Simulation summary

GGA-PBEsol predicts that L12 Au₃Cu (-1% biaxial strain in the (110) plane) (remark: doubtful) has an average DOS within approximately ±0.2 eV of the Fermi level of 0.308 states/eV per atom and a mean Fermi speed of 8.445 10⁵ m/s.

OFR2 predicts that Co1 Cu2 Pt2 in P-3m1, #164 has an average DOS within approximately ±0.2 eV of the Fermi level of 0.758 states/eV per atom, a DOS spin polarization near EF of -52.14 % and a maximum site-projected spin moment of 1.901 μB.

DFT-LDA predicts that Au2 Sc1 Zn1 in Fm-3m, #225 has an average DOS within approximately ±0.2 eV of the Fermi level of 0.476 states/eV per atom and a mean Fermi speed of 7.282 10⁵ m/s.

AM05 predicts that In1 Pt1 Zr1 in P-62m, #189 has an average DOS within approximately ±0.2 eV of the Fermi level of 0.332 states/eV per atom.

HSE gives L12 Pt₃Sn (+5.4% shear strain between [110] and [001]) an average DOS within approximately ±0.2 eV of the Fermi level of 0.224 states/eV per atom, a mean Fermi speed of 3.767 10⁵ m/s, a ΔE vs. the undeformed cell of 13.58 meV/atom and a τ of 4.859 GPa.

r²SCAN predicts that ordered CoGa₀.₈Al₀.₂ in P4/mmm, #123 (remark: doubtful: the average over energy may be far from the value at the Fermi level itself, and can even change the other way) has an average DOS within approximately ±0.2 eV of the Fermi level of 0.551 states/eV per atom.

PBEsol+SOC gives Co3 Ga2 Ni3 in Pmmm, #47 an average DOS within approximately ±0.2 eV of the Fermi level of 1.103 states/eV per atom, a maximum site-projected spin moment of 1.423 μB and a maximum absolute local orbital moment of 0.071 μB.

TPSS gives Al1 Rh1 Ru1 Ti1 in F-43m, #216 (+2.4% biaxial strain in the (110) plane) an average DOS within approximately ±0.2 eV of the Fermi level of 0.079 states/eV per atom.